formula  symmetry  case  functional  remark  result
CsTaSb2O8  C2/m  on the lattice of CsTaAs2O8  r²SCAN  -  nearest-neighbor distance averaged over all atoms 1.964 Å; average distance from the Sb site to its 4 nearest neighbors 1.874 Å
Rb2HgSnSe4  I-42m  constrained to the K2HgSnSe4 lattice  GGA-PBEsol  -  nearest-neighbor distance averaged over all atoms 2.780 Å; average distance from the Rb site to its 10 nearest neighbors 3.448 Å
Al6N5As  R3  +1% (0001) biaxial strain, out-of-plane dimension fixed  HSE  -  nearest-neighbor distance averaged over all atoms 1.954 Å; minimum distance from As to its nearest neighbors 2.291 Å; longest As–neighbour distance in the first coordination sphere 2.305 Å
Fe4Ir  I4/m  +2.4% (100) biaxial strain, out-of-plane dimension fixed  GGA-PBEsol  -  nearest-neighbor distance averaged over all atoms 2.484 Å; minimum distance from Ir to its nearest neighbors 2.553 Å; longest Ir–neighbour distance in the first coordination sphere 2.903 Å
Rb4AuH3  Fmmm  constrained to the Cs4AuH3 lattice  GGA-PBEsol  -  nearest-neighbor distance averaged over all atoms 3.176 Å; average distance from the Rb site to its 6 nearest neighbors 3.269 Å
ZrTiZnGa  I-4m2  -3.6% (001) biaxial strain, out-of-plane dimension fixed  r²SCAN  -  nearest-neighbor distance averaged over all atoms 2.795 Å; minimum distance from Ga to its nearest neighbors 2.795 Å; longest Ga–neighbour distance in the first coordination sphere 2.848 Å
CaCo3CuB  P6/mmm  +1.5% (0001) biaxial strain, out-of-plane dimension fixed  GGA-PBEsol  -  nearest-neighbor distance averaged over all atoms 2.239 Å; minimum distance from Ca to its nearest neighbors 2.883 Å; longest Ca–neighbour distance in the first coordination sphere 3.401 Å
Fe5Ir  Amm2  under +0.75% shear between [100] and [001]  GGA-PBEsol  doubtful  nearest-neighbor distance averaged over all atoms 2.424 Å; minimum distance from Fe to its nearest neighbors 2.399 Å; longest Fe–neighbour distance in the first coordination sphere 2.618 Å